Calculated properties

According to GGA-PBEsol, NaTl2InBr4 (P2/m, No. 10) (remark: doubtful) has an average ε_∞ of 5.286 and a static refractive index n(0) averaged over directions of 2.299.

According to HSE, B5P3Sb2 (R3m, No. 160) (under biaxial strain of +3% in the (0001) plane) has a V/N of 14.8 Å³/atom.

At the Stillinger-Weber (force field) level, Cd2HgS3 (P63mc, No. 186) shows a frequency of the lowest Γ-point optical mode (negative values denote imaginary frequencies) of 34.68 cm⁻¹.

According to PET-OMat-S (machine-learned potential), In3B3As4Sb2 (P3m1) has an elastic constant C44 of 26.73 GPa, a Poisson's ratio from the Hill-averaged bulk and shear moduli of 0.334, an empirical Vickers hardness estimate of 3.387 GPa, a polycrystalline longitudinal sound velocity of 4.005 km/s, a shear sound speed (polycrystalline) of 2.000 km/s and a θ_D from elastic constants of 235.9 K.

According to GGA-PBEsol, ordered GeS0.75Te0.25 (C2/m, No. 12) has a calculated band gap E_g of 0.00 eV.

At the QSGW level, BrF5 (Cmc21, No. 36) shows a calculated direct gap E_g,dir of 8.783 eV.

According to HSE12s, BaMn2Sb2 (I4/mmm, No. 139) (remark: not the ground state; doubtful: it relaxed to a cell whose proportions differ from the given one's by over 8%) has a frequency of the lowest Γ-point optical mode (negative values denote imaginary frequencies) of 54.23 cm⁻¹.

At the GGA-PBEsol level, MgSc2ZrO6 (R3, No. 146) shows a V/N of 11.5 Å³/atom.